SevenNet-0 (machine-learned potential) predicts that Br1 K1 O2 Se1 [P21/m] has an atomic volume of 25.7 Å^3/atom. DFT-HSE06 predicts that Se3 Sn1 Te1 Zn3 [Pm] has a density of 5.250 g/cm3, a ⟨dNN⟩ of 2.526 angstrom, a lattice parameter a of 6.201 angstrom, a b of 4.185 angstrom, a cell length c of 8.365 angstrom and an interaxial angle β in the conventional cell of 98.16 deg. DFT (LDA) predicts that the Pd-Ag-Ga compound Pd2AgGa2 [P-3m1] has a formation energy per atom of -0.36 eV atom⁻¹. DFT-r2SCAN gives ordered Zr2Sn0.75Ge0.25 [I4mm] an atomic volume of 22.3 Å^3/atom. DFT-PBEsol gives barium tin fluoride (BaSnF6) [Fm-3m] an atomic volume of 23.4 Å^3/atom. DFT-PBEsol predicts that ordered Ga0.4Al0.6N [I4/mmm] (remark: without LO-TO splitting) has a highest Γ-point phonon frequency of 763 cm^-1. DFT-PBEsol gives the V-Ni-Pd compound V4NiPd [Cmmm] ((001) in-plane biaxial strain of +3%) (remark: without LO-TO splitting) a highest Γ-point phonon frequency of 288 cm^-1. OFR2 predicts that vanadium molybdenum nitride (VMoN2) [Pnnm] has an electronic density of states near the Fermi level (within about 0.2 eV) of 0.480 states/eV per atom.